First-principles data

formula  space group  system  functional  remark  lowest plasmon energy (best-conducting or mean polarization) [eV]
Ta3NbN6  P63/mcm  -  r2SCAN+rVV10, for the best-conducting or the mean polarisation  -  1.05
Li4CuZnGe2  P-4m2  -  r2SCAN+rVV10, for the best-conducting or the mean polarisation  -  1.75
Mg8Ti3NbCO7N4  P3m1  -  r2SCAN, for the best-conducting or the mean polarisation  -  1.74
CaAlSi  Pnma  -  r2SCAN, for the best-conducting or the mean polarisation  above a zero of ε1 at 1.36 eV that is too damped to count  14.17
CaNd3Te4  Pm-3m  -  r2SCAN, for the best-conducting or the mean polarisation  -  1.92
Sc5HfTi2N8  C2/m  -  r2SCAN, for the best-conducting or the mean polarisation  -  1.91
Sr2NbO4  I4/mmm  wavelength: 633, thickness: 10  PBEsol, for the best-conducting or the mean polarisation  -  1.71
MnPtAs  F-43m  -  r2SCAN, for the best-conducting or the mean polarisation  above a zero of ε1 at 1.46 eV that is too damped to count  14.67
ZnAl5  P63/mmc  wavelength: 633, thickness: 10  PBEsol, for the best-conducting or the mean polarisation  -  15.19
Hf3Sn5S12  R-3m  -  r2SCAN+rVV10, for the best-conducting or the mean polarisation  above a zero of ε1 at 1.33 eV that is too damped to count  19.00
Mo4C15O4N3Cl8  Amm2  wavelength: 633, thickness: 10  r2SCAN, for the best-conducting or the mean polarisation  -  2.83
SrTm5MgS8  Immm  -  r2SCAN, for the best-conducting or the mean polarisation  -  1.92
Ca3LaInO4  I4mm  -  r2SCAN, for the best-conducting or the mean polarisation  above a zero of ε1 at 0.46 eV that is too damped to count  12.78
Pt3S2  R-3m  -  r2SCAN+rVV10, for the best-conducting or the mean polarisation  above a zero of ε1 at 3.46 eV that is too damped to count  16.46
Ta3H2  Cccm  -  r2SCAN+rVV10, for the best-conducting or the mean polarisation  above a zero of ε1 at 1.05 eV that is too damped to count  22.70
CuAl6Ge2  P-62m  -  r2SCAN, for the best-conducting or the mean polarisation  -  16.62